Calculated properties

Ba2SnS3 [P-3m1, No. 164] | PET-OMAD-S (machine-learned potential) | lowest optical phonon at the zone centre (negative if imaginary): 22.55 cm⁻¹
Ta3NbRh4In2 [Amm2], -0.8% biaxial strain in the (010) plane | DFT (r2SCAN) | lowest optical phonon at the zone centre (negative if imaginary): 56.04 cm⁻¹